First-principles data

With rev-vdW-DF2, we obtain for an ordered monolayer of the thiol C11H25NS (R-SH → RS* + ½ H2, R = 11-aminoundecyl) on unmodified cobalt (0001) (1-molecule cell, 3.81 molecules/nm²) a number of gauche bonds in the tails of 0 per cell, a mean number of bonds to the surface of 3 per molecule and a mean bond length from the molecule's S to the surface's Co of 2.24 Å.

With rev-vdW-DF2, we obtain for an ordered monolayer of the carboxylic acid C13H26O2 (R-COOH → RCOO* + H*, R = dodecyl, H* on a surface anion) on adsorbate-free rutile-type SnO2(110) (2-molecule cell, 3.11 molecules/nm²) (remark: sensitive to the slab's thickness) a number of gauche bonds in the tails of 0 per cell, a mean number of bonds to the surface of 1.5 per molecule and a mean bond length from the molecule's O to the surface's Sn of 2.16 Å.

Calculations on an ordered monolayer of the phosphonic acid C6H6F9O3P (R-PO(OH)2 → RPO3H* + H*, R = 1H,1H,2H,2H-perfluorohexyl, H* on a surface anion) on adsorbate-free rutile-type TiO2(110) (2-molecule cell, 3.49 molecules/nm²) with rev-vdW-DF2 (remark: sensitive to the slab's thickness; protons moved, so the layer isn't quite the equation's product) yield a number of gauche bonds in the tails of 0 per cell, a mean number of bonds to the surface of 1.5 per molecule and a mean bond length from the molecule's O to the surface's Ti of 2.07 Å.

Calculations on an ordered monolayer of the phosphonic acid C18H39O3P (R-PO(OH)2 → RPO3H* + H*, R = octadecyl, H* on a surface anion) on pristine (110) face of RuO2 (2-molecule cell, 3.4 molecules/nm²) with rev-vdW-DF2 (remark: r2SCAN+rVV10's magnetism here may be an artefact; a proton has passed between the heads, so the equation gives their average form; without spin, though the layer may be magnetic) yield a number of gauche bonds in the tails of 0 per cell, a mean number of bonds to the surface of 1.5 per molecule and a mean bond length from the molecule's O to the surface's Ru of 2.05 Å.

Calculations on an ordered monolayer of the aminosilane C14H16F17NSi (O-H* + R-SiMe2(NMe2) → O-SiMe2R* + HNMe2, R = 1H,1H,2H,2H-perfluorodecyl) on 4H-SiC(0001), with one OH on each top Si atom (3.05 molecules per nm², 1 per cell) with rev-vdW-DF2 (remark: on the hexagonally stacked one of this polytype's two terraces; the reference surface relaxed to a lower form) yield a number of gauche bonds in the tails of 0 per cell, a mean number of bonds to the surface of 1 per molecule and a bond length from the molecule's Si to the surface's O of 1.68 Å.

With rev-vdW-DF2, we obtain for an ordered monolayer of the phosphonic acid C18H39O3P (R-PO(OH)2 → RPO3H* + H*, R = octadecyl, H* on a surface anion) on pristine (10-10) face of AlN (2-molecule cell, 4.32 molecules/nm²) (remark: protons moved, so the layer isn't quite the equation's product; the molecules pull a cation off the surface, and may etch it) a number of gauche bonds in the tails of 0 per cell, a mean number of bonds to the surface of 3 per molecule and a mean bond length from the molecule's O to the surface's Al of 1.83 Å.

With rev-vdW-DF2, we obtain for an ordered monolayer of the alcohol C18H38O (R-OH → RO* + ½ H2, R = octadecyl) on unmodified copper (100) (2-molecule cell, 4.51 molecules/nm²) a number of gauche bonds in the tails of 0 per cell, a mean number of bonds to the surface of 4 per molecule and a mean bond length from the molecule's O to the surface's Cu of 2.19 Å.

With rev-vdW-DF2, we obtain for an ordered monolayer of the alkene C8H7F9 (Si-H* + R-CH=CH2 → Si-CH2CH2R*, R = 1H,1H,2H,2H-perfluorohexyl) on Si(111), with one H on each top Si atom (2.23 molecules per nm², 2 per cell) a number of gauche bonds in the tails of 0 per cell, a mean number of bonds to the surface of 1 per molecule and a mean bond length from the molecule's C to the surface's Si of 1.92 Å.